| Crystal | Symmetry | Theory | Lowest q = 0 optical phonon frequency ν_opt (minus sign if imaginary) [cm-1] |
|---|---|---|---|
| orthorhombic MoSeTe | Imm2 | rVV10 | 20.21 |
| SrRuSb2 | P4/nmm | PET-OMAD-S (machine-learned potential) | -70.81 |
| rhombohedral ordered In0.8Ga0.2Te0.6Se0.4 | R3m | PET-MAD-S 1.6 (machine-learned potential) | 31.00 |
| CaRhP | P213 | PBEsol | 78.35 |
| MgTl2Cl4 | C2/m | PET-MAD-S 1.6 (machine-learned potential) | 29.72 |
| HfZr4Zn | P4/mmm | MACE-MPA-0 (machine-learned potential) | 59.88 |
| K2MgH3F | Immm | PET-MAD-S 1.6 (machine-learned potential) | 118.3 |
| ScHfZr2 | Pnma | PET-OMAD-S (machine-learned potential) | 47.85 |
| monoclinic Cu2CdSiSe3Te | Cm | PBEsol | 42.29 |
| monoclinic SrRuSi2 (strontium ruthenium silicide) | P2_1/m | PET-OMAD-S (machine-learned potential) | 98.63 |
| orthorhombic Ti2AgAl3 intermetallic | Cmmm | PBEsol | 116.9 |
| orthorhombic Co2Pd2Ni3 intermetallic | Imm2 | PBEsol | 79.88 |
| Rh4Ni5 | I4/mmm | PBEsol | 152.5 |
| monoclinic GdScO3 (gadolinium scandium oxide) | P2_1/m | rigid-ion Morse (force field) | 88.77 |
| monoclinic CaPS3 | C2/m | LDA | -53.53 |
| tetragonal CaAg4Zn2 intermetallic | I4/mmm | PBEsol | 54.42 |
| tetragonal Hf2TiNi intermetallic | P4/mmm | PET-OMat-S (machine-learned potential) | 84.41 |
| monoclinic Cd2SnBr6 (cadmium tin bromide) | C2/m | PET-MAD-S 1.6+D3(BJ) (machine-learned potential) | 21.57 |
| trigonal RbLiTeCl6 | P312 | PBEsol | 42.42 |
| Sc2CrF8 | C2/m | PET-OMat-S (machine-learned potential) | 86.74 |
| Nb8Ni | I4/mmm | PBEsol | 115.8 |
| hexagonal SrPtZn intermetallic | P-62m | PET-OMat-S (machine-learned potential) | 37.40 |
| Cs3K2AuAs2 | R-3m | PBEsol | 31.88 |
| rhombohedral RuNi2Cu2 intermetallic | R-3m | PBEsol | 79.73 |
| Rh2NiZn3 | P-3m1 | MACE-MPA-0 (machine-learned potential) | 63.80 |
| SrCrO4 | I41/a | MACE-MPA-0 (machine-learned potential) | 79.83 |
| trigonal SrMnTeO6 | P312 | PET-OMat-S (machine-learned potential) | 112.5 |
| trigonal La3Bi2Se (lanthanum bismuth selenide) | P-3m1 | PBEsol | 63.61 |
| rhombohedral Ag2CuAl2 intermetallic | R-3m | PET-OMat-S (machine-learned potential) | 45.15 |
| tetragonal InAl2P2As | I-4m2 | SevenNet-l3i5 (machine-learned potential) | 84.99 |
| rhombohedral Ta4Mo3 intermetallic | R3m | SevenNet-0 (machine-learned potential) | 68.38 |
| tetragonal ordered Ca3Ga0.5Al0.5 | I4/mmm | MACE-MPA-0 (machine-learned potential) | 50.04 |